[PBE0-D3(BJ)] gas-phase reaction Ni(EtCp)2 + HF → Ni(EtCp)F + EtCpH: imaginary frequency of the transition state (absolute value) = 788 cm^-1, breaking F-H bond length in the transition state = 1.255 Å, breaking Ni-C bond length in the transition state = 3.077 Å, forming C-H bond length in the transition state = 1.303 Å, forming Ni-F bond length in the transition state = 1.969 Å
[transition-state theory on r2SCAN+rVV10] OH-containing amorphous SiO₂ (OH/Si molar ratio 1/6, cell composition Si₃₆O₇₅H₆), reaction Si-OH + H2 → Si-H + H2O of one molecule with one Si-OH bond, at a representative 1.61 Å Si–O bond, with the attacked Si coordinated by 4 O, and the leaving O by 1 H and 1 Si at 127° to that bond (remark: not checked against measurements; the glass is a bond-switching model; no tunnelling or back reaction): lg A at 900 °C (prefactor A in s⁻¹, incl. ZPVE contribution) = 9.0
[transition-state theory on r2SCAN+rVV10] a-HfO₂ slab with 6.7 surface OH per nm², reaction MoO2Cl2 → MoO2Cl* + Cl* at a full inhibitor layer of aniline (bound by aniline + OH* → C6H6N* + H2O; 4.2 per nm²), lateral cell area 1.19 nm², under 10 Pa of gas (remark: not checked against measurements; an unconfirmed saddle; one patch of a glass that a learned potential made; with estimated vibrations): log10 of the pre-exponential factor for the reaction from the adsorbed state in s⁻¹ at 400 °C = 11.7, log10[k(400 °C)/s⁻¹] for the adsorbed precursor state reacting = 2.4
[r2SCAN-D4//ωB97X-D3(BJ)] gas-phase dissociative ionization e⁻ + GeCl3(OPh) → GeCl3⁺ + OPh + 2 e⁻ (remark: not checked against measurements): thermodynamic energy threshold E_thr at 0 K = 11.18 eV
[LAK + defect scattering theory] ZrSi2 (Cmcm), P on Si's site, the 4c Si site whose nearest neighbor is Si at 2.39 Å (remark: not checked against measurements): orientationally averaged specific residual resistivity (dilute limit) = 3.97 μΩ cm per at.%
[HSE06 ΔSCF on r2SCAN geometries] wurtzite GaN (P6₃mc, no. 186), P_{N}, charge 0, atom: Ga with 3 N at 1.94 Å and 1 P at 2.20 Å, 2.2 Å from the defect (remark: such values missed their lab check, which had only other elements): Ga 2p binding energy shift with respect to the pristine bulk = -0.14 eV
[CCSD(T)//PBE0-D3(BJ)] gas-phase reaction ZnMePh → ZnMe + Ph (remark: not checked against measurements): bond-breaking enthalpy at 298 K = 361.6 kJ/mol
[HSE06 ΔSCF on r2SCAN geometries] amorphous InGaZnO4 of low density (5.24 g/cm³), In atom (with a share of the trapped electrons; neighbours O at 2.05, 2.10, 2.15 and 2.22 Å; nearest metal In at 2.81 Å; 5.82 Å from the defect) at an O vacancy holding one H (charge -1; as H on metal; the missing O was bonded to 2 Ga and 1 Zn; nearest metals Ga at 1.8 Å, Zn at 2.0 Å, Ga at 2.8 Å, Zn at 3.1 Å and Zn at 3.6 Å) (remark: not checked against measurements; a learned potential made the glass; it may ionize in a larger cell; metals trap two of the electrons, and in HSE06 such forms are almost never as stable as charge +1; without the cell's charged background, about 0.2 eV higher per unit of positive charge): In 3d XPS binding energy shift vs. the mean over In atoms in the defect-free film = -0.80 eV